potassium diiodoargentate [Cmc2_1] (gap: HSE06, wavelength: 589, thickness: 500) was studied in r²SCAN+rVV10 with independent particles and HSE06's gap, at long wavelengths, where its n(0) (IPA) equals 1.98 and its zero-frequency birefringence at the independent-particle level equals 0.025.
RuZn3 [P63/mmc] was studied in PBEsol with the coupling to phonons, where its Sommerfeld constant γ equals 5.37 mJ/(mol K²).